Computed values

At the r²SCAN level, tetragonal AgCdCuS4Si (space group I-4) shows an rms vibrational amplitude of silver in the c direction at 298 K of 0.166 angstrom, a √⟨u_⊥c²⟩ of Ag at 298 K of 0.156 angstrom, an rms vibrational amplitude of copper in the c direction at 298 K of 0.130 angstrom, a √⟨u_⊥c²⟩ of Cu at 298 K of 0.141 angstrom, an rms vibrational amplitude of cadmium in the c direction at 298 K of 0.143 angstrom and a √⟨u_⊥c²⟩ of Cd at 298 K of 0.123 angstrom. According to r²SCAN, double perovskite CdO6Sr2W (space group P21/c) has an rms displacement u_rms of Sr along [100] at T = 298 K of 0.091 angstrom, a square root of the b-axis mean-square displacement of Sr at 298 K of 0.091 angstrom, an rms vibrational amplitude of strontium in the c direction at 298 K of 0.090 angstrom, an rms displacement u_rms of Cd along [100] at T = 298 K of 0.077 angstrom, a square root of the b-axis mean-square displacement of Cd at 298 K of 0.075 angstrom and an rms vibrational amplitude of cadmium in the c direction at 298 K of 0.074 angstrom. At the r²SCAN level, RuIrO4 (space group I41md) shows an rms vibrational amplitude of ruthenium in the c direction at 298 K of 0.042 angstrom, a √⟨u_⊥c²⟩ of Ru at 298 K of 0.047 angstrom, an rms vibrational amplitude of iridium in the c direction at 298 K of 0.040 angstrom, a √⟨u_⊥c²⟩ of Ir at 298 K of 0.044 angstrom, an rms vibrational amplitude of oxygen in the c direction at 298 K of 0.056 angstrom and a √⟨u_⊥c²⟩ of O at 298 K of 0.065 angstrom. At the r²SCAN+rVV10 level, SnICl (space group Pnma) shows an rms displacement u_rms of Sn along [100] at T = 298 K of 0.146 angstrom, a square root of the b-axis mean-square displacement of Sn at 298 K of 0.166 angstrom, an rms vibrational amplitude of tin in the c direction at 298 K of 0.178 angstrom, an rms displacement u_rms of I along [100] at T = 298 K of 0.159 angstrom, a square root of the b-axis mean-square displacement of I at 298 K of 0.125 angstrom and an rms vibrational amplitude of iodine in the c direction at 298 K of 0.146 angstrom. According to r²SCAN, ilmenite-type O3TiZn (space group R-3) has an rms vibrational amplitude of zinc in the c direction at 298 K of 0.086 angstrom, a √⟨u_⊥c²⟩ of Zn at 298 K of 0.078 angstrom, an rms vibrational amplitude of titanium in the c direction at 298 K of 0.069 angstrom, a √⟨u_⊥c²⟩ of Ti at 298 K of 0.066 angstrom, an rms vibrational amplitude of oxygen in the c direction at 298 K of 0.081 angstrom and a √⟨u_⊥c²⟩ of O at 298 K of 0.074 angstrom. At the r²SCAN+rVV10 level, orthorhombic KNaSe (space group Pnma) shows an rms displacement u_rms of Se along [100] at T = 298 K of 0.121 angstrom, a square root of the b-axis mean-square displacement of Se at 298 K of 0.115 angstrom and an rms vibrational amplitude of selenium in the c direction at 298 K of 0.126 angstrom. At the r²SCAN level, monoclinic B2Cu2S3Se (space group C2) shows an rms displacement u_rms of Cu along [100] at T = 298 K of 0.097 angstrom, a square root of the b-axis mean-square displacement of Cu at 298 K of 0.099 angstrom, an rms vibrational amplitude of copper in the c direction at 298 K of 0.093 angstrom, an rms displacement u_rms of B along [100] at T = 298 K of 0.076 angstrom, a square root of the b-axis mean-square displacement of B at 298 K of 0.077 angstrom and an rms vibrational amplitude of boron in the c direction at 298 K of 0.077 angstrom. At the r²SCAN level, rhombohedral B2CaHfO6 (space group R-3) shows an rms vibrational amplitude of oxygen in the c direction at 298 K of 0.098 angstrom and a √⟨u_⊥c²⟩ of O at 298 K of 0.079 angstrom. According to r²SCAN+U, Al4VO7 (space group Cmcm) has an rms displacement u_rms of O along [100] at T = 298 K of 0.082 angstrom, a square root of the b-axis mean-square displacement of O at 298 K of 0.087 angstrom and an rms vibrational amplitude of oxygen in the c direction at 298 K of 0.078 angstrom. According to r²SCAN, orthorhombic B4InO7 (space group Pmn21) has an rms displacement u_rms of In along [100] at T = 298 K of 0.081 angstrom, a square root of the b-axis mean-square displacement of In at 298 K of 0.100 angstrom, an rms vibrational amplitude of indium in the c direction at 298 K of 0.084 angstrom, an rms displacement u_rms of B along [100] at T = 298 K of 0.059 angstrom, a square root of the b-axis mean-square displacement of B at 298 K of 0.061 angstrom and an rms vibrational amplitude of boron in the c direction at 298 K of 0.059 angstrom. At the r²SCAN level, KLi6IrO6 (space group R-3m) shows an rms vibrational amplitude of potassium in the c direction at 298 K of 0.141 angstrom, a √⟨u_⊥c²⟩ of K at 298 K of 0.112 angstrom, an rms vibrational amplitude of lithium in the c direction at 298 K of 0.091 angstrom, a √⟨u_⊥c²⟩ of Li at 298 K of 0.102 angstrom, an rms vibrational amplitude of iridium in the c direction at 298 K of 0.053 angstrom and a √⟨u_⊥c²⟩ of Ir at 298 K of 0.060 angstrom. At the r²SCAN+U level, orthorhombic perovskite O3ScV shows an rms displacement u_rms of O along [100] at T = 298 K of 0.070 angstrom, a square root of the b-axis mean-square displacement of O at 298 K of 0.085 angstrom and an rms vibrational amplitude of oxygen in the c direction at 298 K of 0.076 angstrom. According to r²SCAN+rVV10, orthorhombic BaMgSe2 (space group Pnma) has an rms displacement u_rms of Se along [100] at T = 298 K of 0.103 angstrom, a square root of the b-axis mean-square displacement of Se at 298 K of 0.100 angstrom and an rms vibrational amplitude of selenium in the c direction at 298 K of 0.103 angstrom. At the r²SCAN level, tetragonal BaP2Si2 (space group P42mc) shows an rms vibrational amplitude of barium in the c direction at 298 K of 0.103 angstrom, a √⟨u_⊥c²⟩ of Ba at 298 K of 0.110 angstrom, an rms vibrational amplitude of silicon in the c direction at 298 K of 0.081 angstrom, a √⟨u_⊥c²⟩ of Si at 298 K of 0.082 angstrom, an rms vibrational amplitude of phosphorus in the c direction at 298 K of 0.095 angstrom and a √⟨u_⊥c²⟩ of P at 298 K of 0.084 angstrom. At the r²SCAN level, LaSF (space group P4/nmm) shows an rms vibrational amplitude of lanthanum in the c direction at 298 K of 0.080 angstrom, a √⟨u_⊥c²⟩ of La at 298 K of 0.072 angstrom, an rms vibrational amplitude of sulfur in the c direction at 298 K of 0.085 angstrom, a √⟨u_⊥c²⟩ of S at 298 K of 0.083 angstrom, an rms vibrational amplitude of fluorine in the c direction at 298 K of 0.092 angstrom and a √⟨u_⊥c²⟩ of F at 298 K of 0.098 angstrom. According to r²SCAN, monoclinic CuH4O12S2Tb2 (space group P21/c) has an rms displacement u_rms of Tb along [100] at T = 298 K of 0.072 angstrom, a square root of the b-axis mean-square displacement of Tb at 298 K of 0.072 angstrom, an rms vibrational amplitude of terbium in the c direction at 298 K of 0.070 angstrom, an rms displacement u_rms of Cu along [100] at T = 298 K of 0.108 angstrom, a square root of the b-axis mean-square displacement of Cu at 298 K of 0.081 angstrom and an rms vibrational amplitude of copper in the c direction at 298 K of 0.068 angstrom.